Simulation summary

Compound; Case; Method; Remark; Size of its energy difference between the two domains [eV]
La in place of Hf at the 180° domain wall on (010) in polar orthorhombic (Pca21) Hf0.5Zr0.5O2; with the tetragonal pattern kept and the polar layers in register, cations ordered in planes that alternate along c, at -2% biaxial strain across the polar axis, charge -1, defect at (0, 0, 0) of the non-polar parent's cell, one defect per 53 Å² of wall; LDA on r²SCAN+rVV10 geometries; "not checked against measurements; uncorrected for its images' field, which can attract the wall"; 0.021